amorphous InGaZnO$_4$ generated with a cooling rate of 3 K/ps, O atom (neighbours Ga at 1.88 Å (which has 4 O), In at 2.22 Å (6 O), In at 2.28 Å (5 O), In at 2.31 Å (6 O)), quenched, defect-free, sample ID 2; r2SCAN (remark: not checked against measurements; a learned potential made the glass); initial-state contribution to the O 1s binding energy shift from the average over O atoms in the defect-free film 0.11 eV
monoclinic HfO$_2$, P$_{\mathrm{O}}$ defect, O site type: 4 × Hf at mean 2.20 Å, spin polarization 1 μB at q = +4 and 0 μB at q = +3; r2SCAN (remark: it has rearranged away from the named sites; one charge is never the lowest (negative U); the host also self-traps holes; such barriers missed their lab check, and real ones can be far lower); classical activation energy for hole capture at charge +3, from the CC diagram 0.01 eV; Marcus-theory energy barrier to hole capture, initial charge +3 0.01 eV